Crystal, Symmetry, Case, Method, Remark, Result
WMnGa2O8, Cmmm, "neutral hydrogen interstitial, 24-atom cell, from the pure elements", r2SCAN, -, energy of formation -0.72 eV
(10-10) AlIrTa surface, P-62m, 6.4 Å film, PBEsol, -, E_surf 2.78 J/m2
IrLaO4, P2_1/c, -, PBEsol, -, lowest ω_opt(Γ) (< 0 if imaginary) 30.25 cm-1
Zn6Cu5Pd, Cmmm, "neutral zinc vacancy (next to 6 Cu, 2 Pd and 4 Zn), 36-atom cell", LDA, -, density of states N(E) averaged over approximately EF ± 0.4 eV 0.290 states/eV per atom
Ba2SrMg, P4mm, "(110) surface, 12.0 Å film", MACE-MPA-0 (machine-learned potential), -, E_surf 0.31 J/m2
rocksalt gallium telluride, Fm-3m, -, HSE06, doubtful, density of states N(E) averaged over approximately EF ± 0.4 eV 0.434 states/eV per atom
Rh2Pd7, P-31m, "(10-10) surface, 8.2 Å film", HSE06, -, E_vac − EF 4.64 eV
CoCeSb2, P4/nmm, -, PBEsol+SOC, -, magnetic moment 0.20 μB per atom
MgHf2Ir3, P4/mmm, "(101) surface, 15.0 Å film", HSE06, doubtful: it includes the strain energy of another functional's geometry, E_surf 2.35 J/m2
ZnPtMg, F-43m, -, PBEsol, doubtful, density of states N(E) averaged over approximately EF ± 0.4 eV 0.339 states/eV per atom; shear modulus (VRH average) 20.73 GPa; modulus of elasticity (Hill average) 57.94 GPa; elastic stiffness coefficient c44 19.20 GPa; νH 0.397; polycrystalline P-wave velocity 3.755 km s⁻¹
V2Ba2O5, P4/mmm, "titanium substitutional on vanadium, 1 in 8", OFR2, "doubtful: the cells may be in different spin or electronic states, so their differences needn't come from the stated change", cell spin magnetic moment 12.85 Bohr magnetons
La4As2SbP, P4/mmm, -, r2SCAN, -, a-axis lattice constant 4.431 Å; c lattice constant 6.265 Å; D_calc 5.793 g cm⁻³; mean NN distance 3.132 Å; mean bond length at the Sb site for 6-fold coordination 3.133 Å; mean bond length at the P site for 6-fold coordination 3.133 Å
LaHI2, Cmcm, -, r2SCAN+D3(BJ), -, directionally averaged hole effective mass (harmonic mean) 1.838 mₑ
Al4CuNi, P-3m1, "neutral copper vacancy, 24-atom cell, from the pure elements", HSE06, doubtful: it includes the strain energy of another functional's geometry, energy of formation 0.99 eV
GaTi2N, P6_3/mmc, "niobium substitutional on gallium, 1 in 8", r2SCAN, -, density of states N(E) averaged over approximately EF ± 0.4 eV 0.470 states/eV per atom
Sr2CN2ClBr, Cm, "S substituting for Cl, 1 in 6", PBEsol, doubtful: two programs disagree under PBEsol, maximum local spin moment 0.628 Bohr magnetons
SrLi2AsH, Cmcm, "neutral hydrogen vacancy, 40-atom cell", HSE06, -, calculated largest energy gap near the Fermi level 1.182 eV; calculated HOMO-LUMO gap 1.182 eV; cell spin magnetic moment 1 Bohr magnetons; maximum local spin moment 0.059 Bohr magnetons
Ga4SrO7, Pmn2_1, "neutral interstitial strontium, 48-atom cell, from the pure elements", WC, doubtful: it includes the strain energy of another functional's geometry, energy of formation -0.72 eV
Ru2Co, P-3m1, "Fe substituting for Ru, 1 in 18", HSE06, doubtful, ΔE_sub -0.25 eV
PtNi4, I4/m, "(110) surface, 8.0 Å film", PBEsol+DMFT, -, largest long-lived d-shell local moment in the paramagnetic state 0.776 Bohr magnetons; largest instantaneous d-shell moment m_inst 1.055 Bohr magnetons; effective mass enhancement 2.611
Ti2W3, -, "(0001) film, about 9 Å thick ({111} on the underlying cubic axes), with Ge for the outermost Ti", v2-sregTM, -, E_vac − EF 5.04 eV
(110) CuRh5 surface, C2/m, 13.6 Å film, PET-OMAD-S (machine-learned potential), -, E_surf 2.62 J/m2
Rb2MgHF3, Immm, -, HSE06, -, "calculated direct gap Eg,dir 6.622 eV"
HfBaP2, R-3m, -, HSE12, -, calculated electronic band gap 0.00 eV